Fe3Co2Pt7 in P-4m2 by EAM (force field) → B_0 242 GPa
BaYMn2O5 in P4/mmm by PET-OMat-S (machine-learned potential) (remark: not the ground state) → B_0 114 GPa